{"formula": "SnSrS3", "sg": "Amm2, No. 38", "case": "pressurized to 4.5 GPa", "xc": "revPBE", "volume [Å³ per atom]": 24.2}
{"formula": "Pb3Si5C4", "sg": "P3m1, No. 156", "case": "pressurized to 8 GPa", "xc": "SevenNet-l3i5 (machine-learned potential)", "volume [Å³ per atom]": 16.3}
{"formula": "Pb2Bi2O7", "sg": "Fd-3m, No. 227", "xc": "MACE-MPA-0 (machine-learned potential)", "shear modulus (Hill average) [GPa]": 45.59, "Young's modulus (Hill average) [GPa]": 118.8, "elastic constant C11 [GPa]": 158.6, "elastic constant C12 [GPa]": 71.74, "elastic constant C44 [GPa]": 47.08, "Poisson's ratio (Hill average)": 0.303}
{"formula": "fcc palladium", "xc": "DFT (PBE)", "density of states within about 0.2 eV of the Fermi level [states/eV per atom]": 2.268, "mean Fermi velocity [10⁵ m/s]": 2.761}
{"formula": "GeP2Te4", "sg": "I-4m2", "case": "at 4 GPa", "xc": "MACE-MPA-0 (machine-learned potential)", "volume [Å³ per atom]": 24.6}
{"formula": "Y2Sc2AlN5", "sg": "C2/m", "xc": "DFT (PBEsol)", "formation energy [eV per atom]": -1.71}
{"formula": "FeMg3Te4", "sg": "P-4m2, No. 115", "xc": "PET-OMat-S (machine-learned potential)", "shear modulus (Hill average) [GPa]": 13.31, "Young's modulus (Hill average) [GPa]": 35.70, "highest zone-centre vibration of the computed cell [cm⁻¹]": 281.4, "Poisson's ratio (Hill average)": 0.341, "longitudinal speed of sound in a polycrystal [km/s]": 3.708, "transverse speed of sound in a polycrystal [km/s]": 1.823}
{"formula": "Sn2Ge3SiN8", "sg": "Cm, No. 8", "case": "uniaxial strain ε = -1.2% along [001]", "xc": "PET-OMAD-S (machine-learned potential)", "volume [Å³ per atom]": 10.7}
{"formula": "rock-salt TiC", "sg": "Fm-3m", "xc": "DFT (PBE)", "remark": "without LO-TO splitting", "highest zone-center phonon frequency [cm⁻¹]": 513}
{"formula": "Sn2GeSi", "sg": "P-4m2, No. 115", "case": "pressurized to 4.5 GPa", "xc": "HSE06 hybrid DFT", "calculated smallest direct gap [eV]": 0.950}
{"formula": "marcasite iron(II) disulfide", "case": "ε_biax = -1% in the (001) plane", "xc": "WC", "calculated band gap [eV]": 1.04}
{"formula": "AlGa2In3N6", "sg": "P3m1, No. 156", "case": "+3% strain along the [11-20] axis, no transverse cell relaxation", "xc": "PET-OMat-S (machine-learned potential)", "energy relative to the unstrained cell [meV/atom]": 8.739, "uniaxial stress, positive in tension [GPa]": 6.630}